solid Ti(C16H29Si)(C7H7) (C16H29Si has SMILES Cc1c(C(C)C)c(C(C)C)c(C)[c-]1[Si](C)(C)C, C7H7 has SMILES C1=CC=C[CH-]C=C1) (molecular crystal, space group Cmce, 4 formula units per primitive cell, hypothetical packing copied from the Zr analogue) was studied in rev-vdW-DF2, where its ⟨Ti–C⟩ equals 2.275 Å, its closest intermolecular H···H contact equals 2.09 Å, its minimum intermolecular C–H distance equals 2.75 Å and its closest intermolecular C···C contact equals 3.48 Å.